At the DFT (LDA) level, MoW2N3 in R32 shows a near-Fermi-level density of states (DOS, window half-width ≈ 0.4 eV) of 0.542 states/eV per atom.

At the r2SCAN+D3(BJ) level, a neutral Hf-on-Nb antisite in HfNbS4 in P-3m1 (24-atom cell) shows a near-Fermi-level density of states (DOS, window half-width ≈ 0.4 eV) of 0.282 states/eV per atom.

At the PBE+D3(BJ) level, Ca₃Hg₃AsP₂ in No. 189 shows a near-Fermi-level density of states (DOS, window half-width ≈ 0.4 eV) of 0.396 states/eV per atom.

At the DFT (LDA) level, O_N in V₃GeN in No. 63 (sublattice concentration 1/6) shows a near-Fermi-level density of states (DOS, window half-width ≈ 0.4 eV) of 0.800 states/eV per atom.

At the optB88-vdW level, barium in No. 229 shows a near-Fermi-level density of states (DOS, window half-width ≈ 0.4 eV) of 1.037 states/eV per atom.

At the DFT (LDA) level, Oᵢ[0] in W₃Mo₅N₈ in No. 6 (32-atom supercell) shows a near-Fermi-level density of states (DOS, window half-width ≈ 0.4 eV) of 0.374 states/eV per atom.

At the rSCAN level, NbSi₂C₃ in No. 156 shows a near-Fermi-level density of states (DOS, window half-width ≈ 0.4 eV) of 0.283 states/eV per atom.

At the DFT-PBEsol level, a two-dimensional (2D) nanosheet of PdTa₂S₃TeSe₂ shows a near-Fermi-level density of states (DOS, window half-width ≈ 0.4 eV) of 0.225 states/eV per atom.

At the DFT (LDA) level, O substituting for N (site 1 of 6) in TaW5N6 in P3m1 (16.7% O) shows a near-Fermi-level density of states (DOS, window half-width ≈ 0.4 eV) of 0.680 states/eV per atom.

According to DFT-PBE, V_Tl[0] in Pd₅TlAs in No. 123 (28-atom supercell) has a near-Fermi-level density of states (DOS, window half-width ≈ 0.4 eV) of 0.341 states/eV per atom.

According to r2SCAN+D3(BJ), ZrSe3 in P21/m has a near-Fermi-level density of states (DOS, window half-width ≈ 0.4 eV) of 0.035 states/eV per atom.

According to DFT-PBEsol, LaCoAl₄ in No. 51 has a near-Fermi-level density of states (DOS, window half-width ≈ 0.4 eV) of 0.300 states/eV per atom.

At the DFT (LDA) level, LaPt2Si2 in P4/nmm shows a near-Fermi-level density of states (DOS, window half-width ≈ 0.4 eV) of 0.504 states/eV per atom.

At the DFT-PBEsol level, Taᵢ[0] in tantalum in No. 229 (32-atom supercell) shows a near-Fermi-level density of states (DOS, window half-width ≈ 0.4 eV) of 1.025 states/eV per atom.

According to DFT-PBEsol, Zr substituting for Ti (6-fold site) in Ti2NbCAs2 in P3m1 (1 in 8) has a near-Fermi-level density of states (DOS, window half-width ≈ 0.4 eV) of 0.593 states/eV per atom.

At the DFT-PBEsol level, Ca2Pd3AuSi4 in C222 shows a near-Fermi-level density of states (DOS, window half-width ≈ 0.4 eV) of 0.464 states/eV per atom and a ΔH_mix relative to CaPd₂Si₂ (I4/mmm) and CaAu₂Si₂ (I4/mmm) of 0.084 meV/atom.